DFT results

cubic NiAl (Pm-3m, No. 221), vacancy-mediated Ru diffusion, from substitutional Ru on the Al sublattice plus an Al vacancy, the most stable pair having Ru on an Ni site / RPBE on r2SCAN geometries (remark: the same calculation in r2SCAN missed its lab check; a lower, disordered structure isn't counted; an upper bound) / activation energy of diffusion at a fixed vacancy concentration: 1.60 eV
trigonal Ni₂Al₃ (P-3m1, No. 164), vacancy-mediated Os diffusion, Al-site substitutional–vacancy pair, vacancy also on the Al site / r2SCAN (remark: this method missed its lab check) / activation energy of diffusion at a fixed vacancy concentration: 1.19 eV
orthorhombic Mo₂C (Pbcn, No. 60), vacancy-mediated La diffusion, on the Mo site, paired with a V_Mo, axes a < c < b / RPBE on r2SCAN geometries (remark: the same calculation in r2SCAN missed its lab check) / activation energy of diffusion at a fixed vacancy concentration: 1.84 eV
TiSi2 (Fddd), Cd migration by the vacancy mechanism, on Si's site, paired with a vacancy of Si, axes a < b < c / r2SCAN (remark: this method missed its lab check) / activation energy of diffusion at a fixed vacancy concentration: 0.42 eV
hexagonal Ti₂AlC (P6₃/mmc, No. 194), vacancy-mediated Li diffusion, Al-site substitutional–vacancy pair, vacancy also on the Al site / r2SCAN (remark: this method missed its lab check; a structure wasn't relaxed in its final electronic state) / activation energy of diffusion at a fixed vacancy concentration: 0.80 eV
tetragonal TiAlN₂ (I4₁/amd, No. 141), vacancy-mediated Os diffusion, ordered alloy, substitutional on the N site, paired with a N vacancy / RPBE on r2SCAN geometries (remark: the same calculation in r2SCAN missed its lab check) / activation energy of diffusion at a fixed vacancy concentration: 2.02 eV
cubic HfC (Fm-3m, No. 225), vacancy-mediated Ti diffusion, Hf-site substitutional–vacancy pair, vacancy also on the Hf site / r2SCAN (remark: this method missed its lab check; a lower path may be missing) / activation energy of diffusion at a fixed vacancy concentration: 5.08 eV
W2C (P-31m), Sn migration by the vacancy mechanism, on W's site, paired with a vacancy of W / PBEsol on r2SCAN geometries (remark: the same calculation in r2SCAN missed its lab check) / activation energy of diffusion at a fixed vacancy concentration: 2.43 eV
tetragonal Ti₂CN (I4₁/amd, No. 141), vacancy-mediated Ir diffusion, ordered alloy, substitutional on the Ti site, paired with a Ti vacancy / RPBE on r2SCAN geometries (remark: the same calculation in r2SCAN missed its lab check) / activation energy of diffusion at a fixed vacancy concentration: 3.39 eV
trigonal V₂N (P-31m, No. 162), vacancy-mediated Rh diffusion, replacing vanadium, with a vanadium-site vacancy as its partner / r2SCAN (remark: this method missed its lab check) / activation energy of diffusion at a fixed vacancy concentration: 2.21 eV
orthorhombic RhSi (Pnma, No. 62), vacancy-mediated Os diffusion, replacing rhodium, paired with a rhodium vacancy, b the shortest and c the longest axis / RPBE on r2SCAN geometries (remark: the same calculation in r2SCAN missed its lab check) / activation energy of diffusion at a fixed vacancy concentration: 2.81 eV
hexagonal NbB₂ (P6/mmm, No. 191), vacancy-mediated Cr diffusion, Nb-site substitutional–vacancy pair, vacancy also on the Nb site / optB86b-vdW on r2SCAN geometries (remark: the same calculation in r2SCAN missed its lab check) / activation energy of diffusion at a fixed vacancy concentration: 5.17 eV
trigonal Nb₂N (P-31m, No. 162), vacancy-mediated K diffusion, Nb-site substitutional–vacancy pair, vacancy also on the Nb site / RPBE on r2SCAN geometries (remark: the same calculation in r2SCAN missed its lab check) / activation energy of diffusion at a fixed vacancy concentration: 2.79 eV
hexagonal V₂AlC (P6₃/mmc, No. 194), vacancy-mediated Ag diffusion, Al-site substitutional–vacancy pair, vacancy also on the Al site / optB86b-vdW on r2SCAN geometries (remark: the same calculation in r2SCAN missed its lab check) / activation energy of diffusion at a fixed vacancy concentration: 0.81 eV
cubic RuSi (Pm-3m, No. 221), vacancy-mediated Nb diffusion, Si-site substitutional–vacancy pair, vacancy also on the Si site / r2SCAN (remark: this method missed its lab check; may not be converged with the cell's size) / activation energy of diffusion at a fixed vacancy concentration: 3.91 eV
hexagonal VN (P-6m2, No. 187), vacancy-mediated Au diffusion, replacing vanadium, with a vanadium-site vacancy as its partner / r2SCAN (remark: this method missed its lab check; a structure wasn't relaxed in its final electronic state) / activation energy of diffusion at a fixed vacancy concentration: 2.16 eV